First-principles data

Task: estimate the DFT (r2SCAN) result for Ca2Pt4Zn5 [Fmmm].
Answer: reflectance (λ = 450 nm) 52 %, reflectance (λ = 550 nm) 57 %, reflectance (λ = 633 nm) 63 % and reflectance (λ = 650 nm) 64 %

Task: estimate the DFT (r2SCAN) result for La5Sn3N [P63/mcm].
Answer: reflectance (λ = 450 nm) 45 %, reflectance (λ = 550 nm) 46 %, reflectance (λ = 633 nm) 44 % and reflectance (λ = 650 nm) 43 %

Q: What does DFT (r2SCAN) give for Pd2NiGa [Fm-3m]?
A: The reflectance (λ = 450 nm) is 53 %, the reflectance (λ = 550 nm) is 49 %, the reflectance (λ = 633 nm) is 44 % and the reflectance (λ = 650 nm) is 45 %.

Q: What does DFT (r2SCAN) give for CaMg3Ga [P21/m]?
A: The reflectance (λ = 450 nm) is 70 %, the reflectance (λ = 550 nm) is 68 %, the reflectance (λ = 633 nm) is 66 % and the reflectance (λ = 650 nm) is 64 %.

Q: What does DFT (r2SCAN) give for TiCu8Zn2 [C2/m]?
A: The reflectance (λ = 450 nm) is 68 %, the reflectance (λ = 550 nm) is 68 %, the reflectance (λ = 633 nm) is 67 % and the reflectance (λ = 650 nm) is 67 %.

Task: estimate the DFT (r2SCAN) result for Nb4Ru4Ir5 [I4/m].
Answer: reflectance (λ = 450 nm) 63 %, reflectance (λ = 550 nm) 63 %, reflectance (λ = 633 nm) 63 % and reflectance (λ = 650 nm) 64 %

Q: What does DFT (r2SCAN) give for BaCa2Au2 [I4/mmm]?
A: The reflectance (λ = 450 nm) is 66 %, the reflectance (λ = 550 nm) is 77 %, the reflectance (λ = 633 nm) is 72 % and the reflectance (λ = 650 nm) is 73 %.

Task: estimate the r²SCAN+rVV10 result for LiAgBr3 [Cc].
Answer: reflectance (λ = 450 nm) 9 %, reflectance (λ = 550 nm) 17 %, reflectance (λ = 633 nm) 23 % and reflectance (λ = 650 nm) 25 %

Q: What does DFT (r2SCAN) give for NiPt2Au [P4mm]?
A: The reflectance (λ = 450 nm) is 61 %, the reflectance (λ = 550 nm) is 68 %, the reflectance (λ = 633 nm) is 72 % and the reflectance (λ = 650 nm) is 72 %.

Task: estimate the DFT (r2SCAN) result for Fe3Ni [I4/mmm].
Answer: reflectance (λ = 450 nm) 55 %, reflectance (λ = 550 nm) 58 %, reflectance (λ = 633 nm) 59 % and reflectance (λ = 650 nm) 60 %

Q: What does r²SCAN+rVV10 give for Y2RhTe [R3m]?
A: The reflectance (λ = 450 nm) is 43 %, the reflectance (λ = 550 nm) is 37 %, the reflectance (λ = 633 nm) is 39 % and the reflectance (λ = 650 nm) is 41 %.

Task: estimate the DFT (r2SCAN) result for Y2Rh4In3 [Cmce].
Answer: reflectance (λ = 450 nm) 49 %, reflectance (λ = 550 nm) 55 %, reflectance (λ = 633 nm) 57 % and reflectance (λ = 650 nm) 57 %

Q: What does DFT (r2SCAN) give for SrMg5Ge3 [Cmcm]?
A: The reflectance (λ = 450 nm) is 55 %, the reflectance (λ = 550 nm) is 57 %, the reflectance (λ = 633 nm) is 53 % and the reflectance (λ = 650 nm) is 53 %.

Task: estimate the r²SCAN+rVV10 result for CaAuSb [R3m].
Answer: reflectance (λ = 450 nm) 43 %, reflectance (λ = 550 nm) 45 %, reflectance (λ = 633 nm) 44 % and reflectance (λ = 650 nm) 44 %

Task: estimate the DFT (r2SCAN) result for WNi9Ga2 [P4/mmm].
Answer: reflectance (λ = 450 nm) 59 %, reflectance (λ = 550 nm) 61 %, reflectance (λ = 633 nm) 66 % and reflectance (λ = 650 nm) 66 %

Task: estimate the DFT (r2SCAN) result for ErMgAg [P-62m].
Answer: reflectance (λ = 450 nm) 59 %, reflectance (λ = 550 nm) 69 %, reflectance (λ = 633 nm) 69 % and reflectance (λ = 650 nm) 68 %

Q: What does r²SCAN+rVV10 give for CaY3Te4 [Cmmm]?
A: The reflectance (λ = 450 nm) is 16 %, the reflectance (λ = 550 nm) is 9 %, the reflectance (λ = 633 nm) is 22 % and the reflectance (λ = 650 nm) is 26 %.

Task: estimate the DFT (r2SCAN) result for LuPt2Si [Pnma].
Answer: reflectance (λ = 450 nm) 47 %, reflectance (λ = 550 nm) 48 %, reflectance (λ = 633 nm) 50 % and reflectance (λ = 650 nm) 49 %

Task: estimate the r²SCAN+rVV10 result for HgSe [Pm-3n].
Answer: reflectance (λ = 450 nm) 25 %, reflectance (λ = 550 nm) 21 %, reflectance (λ = 633 nm) 27 % and reflectance (λ = 650 nm) 27 %

Task: estimate the DFT (r2SCAN) result for InGa3Sn3 [R-3].
Answer: reflectance (λ = 450 nm) 82 %, reflectance (λ = 550 nm) 83 %, reflectance (λ = 633 nm) 83 % and reflectance (λ = 650 nm) 83 %

Task: estimate the DFT (r2SCAN) result for YbPdIn2 [Cmcm].
Answer: reflectance (λ = 450 nm) 54 %, reflectance (λ = 550 nm) 53 %, reflectance (λ = 633 nm) 54 % and reflectance (λ = 650 nm) 56 %

Q: What does DFT (r2SCAN) give for DyReB4 [Pbam]?
A: The reflectance (λ = 450 nm) is 42 %, the reflectance (λ = 550 nm) is 44 %, the reflectance (λ = 633 nm) is 44 % and the reflectance (λ = 650 nm) is 45 %.

Q: What does DFT (r2SCAN) give for V2WRh5 [Pbam]?
A: The reflectance (λ = 450 nm) is 67 %, the reflectance (λ = 550 nm) is 68 %, the reflectance (λ = 633 nm) is 68 % and the reflectance (λ = 650 nm) is 68 %.

Q: What does DFT (r2SCAN) give for ZrTiCu2Sn4 [P4mm]?
A: The reflectance (λ = 450 nm) is 54 %, the reflectance (λ = 550 nm) is 55 %, the reflectance (λ = 633 nm) is 57 % and the reflectance (λ = 650 nm) is 57 %.

Task: estimate the DFT (r2SCAN) result for HoIrIn [P-62m].
Answer: reflectance (λ = 450 nm) 49 %, reflectance (λ = 550 nm) 45 %, reflectance (λ = 633 nm) 51 % and reflectance (λ = 650 nm) 54 %

Task: estimate the DFT (r2SCAN) result for LiPd [P-6m2].
Answer: reflectance (λ = 450 nm) 54 %, reflectance (λ = 550 nm) 58 %, reflectance (λ = 633 nm) 59 % and reflectance (λ = 650 nm) 60 %

Task: estimate the DFT (r2SCAN) result for MoNiP2 [P63/mmc].
Answer: reflectance (λ = 450 nm) 51 %, reflectance (λ = 550 nm) 48 %, reflectance (λ = 633 nm) 49 % and reflectance (λ = 650 nm) 49 %

Task: estimate the r²SCAN+U result for Sr3Mn2O5Cl2 [I4/mmm].
Answer: reflectance (λ = 450 nm) 11 %, reflectance (λ = 550 nm) 9 %, reflectance (λ = 633 nm) 21 % and reflectance (λ = 650 nm) 22 %

Task: estimate the DFT (r2SCAN) result for Mg2Pd4SnSb [R-3m].
Answer: reflectance (λ = 450 nm) 42 %, reflectance (λ = 550 nm) 31 %, reflectance (λ = 633 nm) 27 % and reflectance (λ = 650 nm) 39 %

Task: estimate the DFT (r2SCAN) result for Sr2Cu3P4 [Ibam].
Answer: reflectance (λ = 450 nm) 41 %, reflectance (λ = 550 nm) 37 %, reflectance (λ = 633 nm) 35 % and reflectance (λ = 650 nm) 34 %

Task: estimate the DFT (r2SCAN) result for HfPd9In2 [P4/mmm].
Answer: reflectance (λ = 450 nm) 62 %, reflectance (λ = 550 nm) 65 %, reflectance (λ = 633 nm) 57 % and reflectance (λ = 650 nm) 57 %

Task: estimate the DFT (r2SCAN) result for Y2Au2In [P4/mbm].
Answer: reflectance (λ = 450 nm) 47 %, reflectance (λ = 550 nm) 45 %, reflectance (λ = 633 nm) 64 % and reflectance (λ = 650 nm) 66 %